When a (111)-oriented surface of L12 Fe3Pt [Pm-3m] (thickness t = 6.4 Å) is calculated with DFT (PBEsol), the work function Φ is 5.02 eV. When Pt2Ni2SiGe3 [I4mm] is calculated with PET-OMat-S (machine-learned potential), the B_0 is 139 GPa. When HfPtSi2 [Pmn2_1] is calculated with DFT (PBE), the lattice parameter along the a axis is 4.107 angstrom, the cell length b is 5.774 angstrom, the lattice parameter c is 5.297 angstrom, the calculated density is 11.36 g/cm3, the avg. NN distance r_NN is 2.596 angstrom and the shortest interatomic distance is 2.539 angstrom. We ran DFT (PBEsol) on a Be(Ga) center in CuAu-ordered GaAs0.5Sb0.5 (on 1 of 16 sublattice sites) (remark: doubtful) and found that its substitution energy E_sub is 0.45 eV. When MnCoFe4O8 [F-43m] is calculated with MACE-MPA-0 (machine-learned potential), the Hill-averaged shear modulus G_H is 59.46 GPa, the E_Hill is 157.8 GPa, the highest Gamma-point phonon wavenumber of the calculated cell is 557.2 cm⁻¹, the enthalpy of mixing ΔH_mix from the Fd-3m end members CoFe2O4 and MnFe2O4 is 12.00 meV/atom, the ν_H is 0.327 and the v_L (polycrystal) is 6.974 km s⁻¹. We ran DFT (LDA) on PbCdS2 [P4/mmm] and found that its mean atomic volume is 22.0 Å³/atom. We ran DFT (PBE) on the (110) surface of zinc-blende GaN [F-43m] (11.1 Å film) (remark: doubtful: it includes the strain energy of another functional's geometry) and found that its surface energy σ is 2.02 J/m2. We ran DFT (PBEsol) on ordered Ge0.2Si0.8 [C2] and found that its theoretical largest energy gap near the Fermi level is 0.463 eV and its theoretical E_LUMO − E_HOMO is 0.463 eV. When Ge0.2Si0.8 (alloy, amorphous) is measured, the optical gap is 1.62 eV (film, hydrogenated (a-Si1-xGex:H), glow discharge).